Computed values

[DFT (r2SCAN)] cubic SiC (F-43m), Ge on Si's site at the C core of the 90° Shockley partial, Burgers vector 1/6⟨112⟩, line along ⟨110⟩, glide plane (111), core structure: glide set, with the double-period reconstruction, one defect per 12.3 Å of line (remark: this method missed its lab check in Si): binding energy to the dislocation (positive if they attract, charge 0) = 0.29 eV
[dielectric-dependent r2SCAN hybrid on r2SCAN geometries] cubic Si (Fd-3m), Zr on Si's site at the 30° Shockley partial, Burgers vector 1/6⟨112⟩, line along ⟨110⟩, glide plane (111), core structure: glide set, with its core atoms paired along the line, one defect per 15.4 Å of line (remark: the same calculation in r2SCAN missed its lab check): binding energy to the dislocation (positive if they attract, charge 0) = 1.17 eV